orthorhombic ruthenium diboride(100) surface, slab thickness = 8.5 Å by PBEsol => surface energy γ 2.90 J/m2
Ti2MoAl(110) surface (space group Fm-3m), slab thickness = 4.4 Å by EAM (force field) => surface energy γ 1.36 J/m2
Ta3MoCo2 (space group Fmm2), (110) surface, 8.6 Å film by PBE => surface energy γ 2.79 J/m2
Ta2NbN3(10-10) surface (space group P-62c), slab thickness = 9.0 Å by PBEsol => surface energy γ 3.46 J/m2
IrSi2(111) surface (space group Fm-3m), slab thickness = 13.1 Å by r2SCAN => surface energy γ 1.17 J/m2
marcasite-type ruthenium diarsenide(100) surface (space group Pnnm), slab thickness = 8.1 Å by PET-MAD-S 1.6 (machine-learned potential) => surface energy γ 2.10 J/m2
Mg5S3Se2 (space group R3m), (11-20) surface, 8.2 Å film by rSCAN (remark: doubtful: it includes the strain energy of another functional's geometry) => surface energy γ 0.56 J/m2
rocksalt barium sulfide(110) surface, slab thickness = 11.4 Å by PBEsol => surface energy γ 0.73 J/m2
Cd3Se2Te(10-10) surface (space group P6_3mc), slab thickness = 3.8 Å by PET-MAD-S 1.6 (machine-learned potential) => surface energy γ 0.25 J/m2
O3-type sodium chromium disulfide(11-20) surface, slab thickness = 3.5 Å by PBE (remark: doubtful: it includes the strain energy of another functional's geometry) => surface energy γ 0.57 J/m2
Hg2AsI (space group R3m), (11-20) surface, 4.4 Å film by PBE (remark: doubtful: it includes the strain energy of another functional's geometry) => surface energy γ 0.02 J/m2
anti-CdI2-type silver oxide(11-20) surface, slab thickness = 12.8 Å by PBE => surface energy γ 0.79 J/m2
TaTe4 (space group P4/mcc), (110) surface, 18.4 Å film by PBEsol => surface energy γ 0.27 J/m2
SrCdF4 (space group R-3m), (11-20) surface, 4.0 Å film by MACE-MPA-0 (machine-learned potential) => surface energy γ 0.46 J/m2
NaCl-type gallium nitride(001) surface, slab thickness = 6.4 Å by PET-OMat-S (machine-learned potential) => surface energy γ 0.79 J/m2
InAl2N3(11-20) surface (space group P3m1), slab thickness = 9.8 Å by PBE+D3 (remark: doubtful: it includes the strain energy of another functional's geometry) => surface energy γ 1.85 J/m2